Computed values

According to DD-r²SCAN, an Ag-for-Si substitution in 4H-silicon carbide (on the hexagonal site of Si, net spin 2 μB at charge -1 and 1 μB at charge -2) (remark: the spin is unsure; such values missed their lab check) has a full width at half maximum of the emission band at 0 K for electron capture at charge -1 of 0.34 eV and an emission linewidth at 0 K for hole capture by the -2 charge state of 0.33 eV.

According to scalar-relativistic r²SCAN, an isolated neutral Ag–Os atom pair (lowest electronic state found, head-on collision, by centre-of-mass energy) (remark: not checked against measurements; lacks spin-orbit coupling, which matters here) has a minimum interatomic separation R_min in a collision at 1 eV of 2.026 Å, a minimum interatomic separation R_min in a collision at 3 eV of 1.914 Å, a minimum interatomic separation R_min in a collision at 10 eV of 1.714 Å, a minimum interatomic separation R_min in a collision at 30 eV of 1.475 Å and a minimum interatomic separation R_min in a collision at 100 eV of 1.206 Å.

According to DFT-r2SCAN, the Σ33 (225)[1-10] symmetric tilt grain boundary in CsCl-type NiAl (remark: a lower structure may exist; may depend on the cell's size) has a distance from the center of the largest interstitial hole to the nearest nucleus of 2.04 Å.

At the DFT-HSE06 level, a Ba-for-Hf substitution in monoclinic hafnia (net spin 1 μB at charge +1 and 0 μB at charge 0) shows an ε(+/0) − E_v of 0.73 eV and an E_c − ε(+/0) of 4.99 eV.

According to r²SCAN with HSE06 band edges, interstitial Ni in wurtzite beryllia in P6₃mc (remark: a lower state may be missing; less sure for a partly filled d or f shell; the host's gap may be too narrow) has an ε(+/0) − E_v of 5.00 eV and an E_c − ε(+/0) of 4.56 eV.

According to PBEsol + Boltzmann transport with a constant mean free path, ZrCuGe in Pnma (r2SCAN structure, axes b < a < c) (remark: the same calculation in r2SCAN missed its lab check) has an ordinary Hall coefficient R_0 at 295 K in a weak field parallel to a (negative for electron-like carriers) of 3.81 ×10⁻¹⁰ m³/C, an ordinary Hall coefficient for B ∥ b and ω_cτ ≪ 1 at 295 K (R_H < 0 for electrons) of 3.44 ×10⁻¹⁰ m³/C, a low-field ordinary Hall coefficient R_H at 295 K for B ∥ c of 1.09 ×10⁻¹⁰ m³/C and a low-field ordinary Hall constant at 295 K, averaged over field directions (positive if hole-like) of 2.78 ×10⁻¹⁰ m³/C.

According to HSE06 on r²SCAN geometries, an O atom (neighbours Ga at 1.88 Å (which has 4 O), Ga at 1.90 Å (4 O), In at 2.12 Å (5 O); 2.72 Å from the defect) at an O vacancy (charge +1; the missing O was bonded to 2 In and 2 Ga; nearest metals In at 2.0 Å, Ga at 2.1 Å, Ga at 2.3 Å, In at 2.6 Å and Zn at 2.9 Å) in amorphous-phase InGaZnO₄ (remark: not checked against measurements; a learned potential made the glass; it may ionize in a larger cell; this form is never the stable one in HSE06) has a ¹⁷O isotropic hyperfine coupling constant of -136 MHz, a smallest-magnitude principal value of the ¹⁷O hyperfine tensor of -122 MHz, a principal value of A(¹⁷O) with the second-largest magnitude of -123 MHz and an oxygen-17 principal hyperfine parameter A of largest magnitude of -164 MHz.

According to CCSD(T)//ωB97X-D3(BJ), the gas-phase dissociative ionization e⁻ + AlMe(OiPr) → AlMe + OiPr⁺ (rearranged) + 2 e⁻ (remark: not checked against measurements) has a thermochemical threshold E_th(0 K) of 9.12 eV.